r²SCAN+rVV10 gives the reaction Y(MeCp)3 → Y(MeCp)2* + MeCp* (Y(MeCp)3 = tris(methylcyclopentadienyl)yttrium) on bare TiN(100) slab (1.16 nm² cell) (remark: not checked against measurements; the path was followed in a higher electronic state) a reaction energy to the adsorbed products, relative to the separated reactants of -1.44 eV.
optB88-vdW//r²SCAN+rVV10 predicts that the reaction MoOCl4 → MoOCl3* + Cl* (with one of the surface's O pulled off it and onto the Mo in the product's settled form) on amorphous HfO2 with 6.7 F per nm² (1.19 nm² cell) (remark: not checked against measurements; one patch of a glass that a learned potential made; the slab has a lower form) has an annealed-surface reaction energy, separated reactants to adsorbed products of -1.79 eV.
ωB97M-V//r²SCAN+rVV10 gives the reaction O-H* + Mo(MeCp)(CO)2(NO) → O-Mo(CO)2(NO)* + MeCpH (Mo(MeCp)(CO)2(NO) = dicarbonyl(methylcyclopentadienyl)(nitrosyl)molybdenum) at a full inhibitor layer of (dimethylamino)trimethylsilane (bound by SiMe3(NMe2) + H* → SiC3H9* + C2H7N; 2.8 per nm²), less one molecule per cell, on amorphous SiO2 with 4.1 OH per nm² (1.45 nm² cell) (remark: not checked against measurements; includes a rearrangement of the surface; one patch of a glass that a learned potential made; the slab has a lower form) a reaction energy to the adsorbed products, relative to the separated reactants of 0.04 eV.
transition-state theory on r²SCAN+rVV10 gives the reaction Hf(NMe2)4 → C8H23HfN4* + H* (by C-H scission; Hf(NMe2)4 = tetrakis(dimethylamido)hafnium) at a full inhibitor layer of 1-hexene (bound by BuCHCH2 → C6H11* + ½ H2; 3.4 per nm²) on bare W(110) (1.48 nm² cell, gas at 10 Pa) (remark: not checked against measurements; assumes that the H is carried off; the inhibitors move aside, over an unknown barrier; with estimated vibrations) a log10 of the site-normalized net reaction rate in s⁻¹ at 150 °C, with competing channels neglected of -14.1, a log10 of the site-normalized net reaction rate in s⁻¹ at 250 °C, with competing channels neglected of -12.7 and a log10 of the site-normalized net reaction rate in s⁻¹ at 350 °C, with competing channels neglected of -11.7.
r²SCAN+rVV10 gives tricarbonyl(trimethylenemethane)ruthenium adsorbed on a full inhibitor layer of 1,3-diisopropylimidazol-2-ylidene (bound by IiPr → IiPr*; 1.3 per nm²), less one molecule per cell, on Cu (111), bare (1.48 nm² cell) a closest approach of the molecule's C to any surface Cu atom of 2.07 angstrom, a Ru height of the precursor above the pristine layer's top heavy atom of -2.1 angstrom and a net Bader charge of the adsorbed molecule of -0.79 e.
transition-state theory on optB88-vdW//r²SCAN+rVV10 predicts that bis(acetylacetonato)dicarbonylruthenium adsorbed on a full inhibitor layer of butanethiol (bound by BuSH → C4H9S* + ½ H2; 5.7 per nm²) on bare Ru(0001) (1.57 nm² cell, gas at 10 Pa) (remark: not checked against measurements; with estimated vibrations) has a log10 of the fractional coverage of physisorbed or chemisorbed intact molecules in equilibrium with the gas at 250 °C, not counting reactions of -7.9.